First-principles data

| compound | space group | case | theory | result | lab value |
|---|---|---|---|---|---|
| strontium iron tungstate (Sr2FeWO6) | P2_1/c | - | PBE+U | lattice parameter a 5.762 Å; b-axis lattice constant 5.781 Å; unit-cell edge length c 9.815 Å; β angle of the conventional unit cell 125.9 ° | a = 5.65, c = 7.94 Å (double perovskite, on the paper's own axes) |
| Li2FeP2S6 | P312 | +1% equibiaxial strain in (0001) | PBEsol+U | calculated bandgap 0.0 eV | - |